DFT results

According to BEEF-vdW on rev-vdW-DF2 geometries, an ordered monolayer of the amine C8H19N (R-NH2 → RNH2*, R = octyl) on adsorbate-free Pt(111) surface (4.28 molecules per nm², 2 per cell) (remark: not checked against measurements) has an energy of reaction per attached molecule starting from the unfunctionalised substrate and the gas (negative if downhill) of -1.06 eV and a φ (uncoated substrate) of 5.92 eV.
At the optB88-vdW on rev-vdW-DF2 geometries level, an ordered monolayer of the phosphonic acid C11H25O4P (R-PO(OH)2 → RPO3H* + ½ H2, R = 11-hydroxyundecyl) on adsorbate-free Au(111) surface (3.43 molecules per nm², 1 per cell) (remark: not checked against measurements; without the herringbone reconstruction) shows an energy of reaction per attached molecule starting from the unfunctionalised substrate and the gas (negative if downhill) of -1.79 eV.